Within PET-OMat-S (machine-learned potential), AgSn₄Sb₅ (I4/mmm, tetragonal) is found to have a V/N of 28 Å^3/atom.
AuAg₂S₂ (I4/mmm, tetragonal) was studied in DFT (r2SCAN), where its lattice parameter a equals 3.640 Å, its length of lattice vector c equals 15.66 Å, its volumetric mass density equals 7.630 g/cc, its mean nearest-neighbour distance equals 2.417 Å and its minimum atomic pair distance r_min equals 2.313 Å.
Within DFT (r2SCAN), TaS₅ (P2₁/m, monoclinic) is found to have a DOS near EF (about ±0.4 eV) of 0.260 states/eV per atom.
Within DFT (PBEsol), a (11-20) slab of Cr₂GaN (R3m, rhombohedral) (5.7 Å film) is found to have a mean nearest-neighbour distance of 2.033 Å, a film thickness t from the outermost nuclear positions of 4.393 Å and a minimum atomic pair distance r_min of 1.835 Å.